## ordered CdS<sub>0.5</sub>Te<sub>0.25</sub>Se<sub>0.25</sub> in P4mm, #99
rVV10 results
atomic volume: 25.4 Å3/atom